Simulation summary

HSE06 ΔSCF on r2SCAN+rVV10 geometries run on 2×1-reconstructed Ge(100) slab with both atoms of every dimer singly H-terminated, surface Ge atom (bonded to 3 Ge, and to Zn of the adsorbate; 0.1 Å above the adsorbate-free surface's top heavy atom) beside the adsorbed product of the step Ge-H* + ZnEt2 → Ge-ZnEt* + C2H6, coverage 0.78 × 10¹⁴ cm⁻² (remark: its lab check passed, but had no case like this; a 3p hole stands in for the 3d one; the product may have lower forms) finished: Ge 3d5/2 binding energy (referenced to the vacuum level of the adsorbate-free surface, calibrated to one measured line) = 33.52 eV, ΔBE(Ge 3d5/2) vs. the substrate peak = -0.19 eV